According to LAK on r2SCAN geometries, an O atom (bonded to 2 In and 2 Zn; 3.17 Å from the defect) at an O vacancy holding one H (charge +1; as H on metal; the missing O was bonded to 1 In, 1 Ga and 1 Zn; nearest metals In at 2.0 Å, Zn at 2.0 Å, Ga at 3.4 Å, In at 3.6 Å and Zn at 4.1 Å) in a-InGaZnO$_4$ (low density, 4.75 g/cc) (remark: such values missed their lab check; a learned potential made the glass) has a C_Q(¹⁷O) of 1.37 MHz. According to r²SCAN, an O atom (bonded to 1 In, 1 Ga and 1 Zn; 3.26 Å from the defect) at an O vacancy (charge 0; the missing O was bonded to 4 In; nearest metals In at 1.7 Å, In at 2.1 Å, In at 2.2 Å, In at 2.4 Å and Ga at 3.4 Å) in amorphous In-Ga-Zn oxide (In:Ga:Zn = 3:1:2) (remark: such values missed their lab check; a learned potential made the glass; includes a lasting rearrangement of the glass; the sign means little, as η is near 1) has a C_Q(¹⁷O) of -2.60 MHz and an EFG tensor asymmetry of 0.96.